Simulation summary

| Crystal | System | Functional | Remark | Absolute IR intensity A per cell (E-field perpendicular to the surface) [km/mol] |
|---|---|---|---|---|
| α-cristobalite SiO2(101) with 4.9 single silanols per nm² | band of the O-H stretch of OH bonded to Hf (the 3rd highest in wavenumber of 3 such; one mode per cell) at the reacting site after the step O-HfCl(OH)2* + H2O → O-Hf(OH)3* + HCl (earlier: HfCl4 binds at O-H and loses Cl as HCl, then H2O replaces the grafted group's Cl with OH, releasing HCl (twice)), 1.6 nm² cell | rev-vdW-DF2 | not checked against measurements; the product may have lower forms | 20 |